First-principles data

We ran HISS on the H–H complex (Hᵢ–Hᵢ) in monoclinic hafnium(IV) oxide (spin state with total moment 1 μB for defect charge +1 and 0 μB for defect charge 0, metastable form of the defect at charge 0) (remark: one charge is never the lowest (negative U); a lower electronic state was found; the host also self-traps holes; such values missed their lab check) and found that its Eem for hole capture at q = 0 (vertical, if radiative) is 5.36 eV.